Computed values

Task: estimate the r²SCAN+U+rVV10 result for trigonal KAgMoCl6 (No. 163).
Answer: average Bader volume of K 21.2 Å^3, average Bader volume of Ag 19.6 Å^3, average Bader volume of Mo 12.5 Å^3 and average Bader volume of Cl 32.0 Å^3

Q: What does r2SCAN give for monoclinic La3Mg2Ge4 (No. 12)?
A: The La 5d PDOS per atom integrated over occupied states is 2.2, the centre of gravity of the occupied La 5d states with respect to the Fermi energy is -2.31 eV, the La 4f PDOS per atom integrated over occupied states is 0.2, the centre of gravity of the occupied La 4f states with respect to the Fermi energy is -1.66 eV, the Ge 4s PDOS per atom integrated over occupied states is 1.4 and the centre of gravity of the occupied Ge 4s states with respect to the Fermi energy is -8.50 eV.

Task: estimate the r2SCAN result for hexagonal Ti2IrPdAl2 (No. 187).
Answer: Ti 3d PDOS per atom integrated over occupied states 2.9, centre of gravity of the occupied Ti 3d states with respect to the Fermi energy -1.95 eV, Ir 5d PDOS per atom integrated over occupied states 8.1, centre of gravity of the occupied Ir 5d states with respect to the Fermi energy -3.36 eV, Pd 4d PDOS per atom integrated over occupied states 9.3 and centre of gravity of the occupied Pd 4d states with respect to the Fermi energy -4.05 eV

Task: estimate the r²SCAN+U result for Li3V2F8 (P21/c).
Answer: magnetic moment on the vanadium atom 1.88 Bohr magnetons